With DFT-HSE06, we obtain for an O-vacancy–2F complex near the interface of an orthorhombic Hf$_{0.5}$Zr$_{0.5}$O$_2$(100) layer on amorphous Al$_2$O$_3$ (0.0 Å into the amorphous Al2O3 from interface 1) (remark: one site in one model; includes a wider rearrangement of the stack; involves a charge at which the stack's own anions bond to each other; this method missed its lab check) a transition level above valence band of orthorhombic Hf0.5Zr0.5O2 (+2/0) of 1.52 eV. Calculations on one additional O atom incorporated in an amorphous Cu$_{50}$Zr$_{50}$ matrix (in one cell, at the highest saddle of the easiest endless path, with nearby atoms Zr 2.11, Zr 2.13, Cu 2.17, Zr 2.28, Zr 2.38 Å away) with DFT-r2SCAN (remark: a learned potential made the glass; no mode is imaginary here, as the unstable one also moves the host) yield a vibrational frequency of O in the fixed host (lowest of three modes) of 134 cm⁻¹, a vibrational frequency of O in the fixed host (middle of three modes) of 239 cm⁻¹ and a vibrational frequency of O in the fixed host (highest of three modes) of 462 cm⁻¹. Calculations on the reaction Zr(CH3CH(CH2)CH3)Cp2Cl* → Zr(CH3C(CH2)CH3)Cp2Cl* + H* on Al-terminated D023-ZrAl3(110) with rev-vdW-DF2 yield a C-H distance in the transition state (breaking bond) of 1.95 Å, a magnitude of the transition state's imaginary frequency (rigid slab) of 248 cm-1, a net Bader charge on the adsorbate in the transition state of -0.77 e and a zero-point correction to the forward barrier of -0.18 eV. Calculations on an In atom (bonded to 6 O; 3.43 Å from the defect) at interstitial H (charge -1; as a hydroxyl; nearest metals Ga at 2.5 Å, In at 2.7 Å, Ga at 2.8 Å, Ga at 3.0 Å and In at 3.1 Å) in amorphous In-Ga-O with In:Ga = 1:2 with DFT-r2SCAN (remark: such values missed their lab check, which had only other elements; a learned potential made the glass; metals trap two of the electrons, and in HSE06 such forms are almost never as stable as charge +1) yield a quadrupole coupling C_Q of ¹¹⁵In of 289 MHz and a field-gradient asymmetry η of 0.57.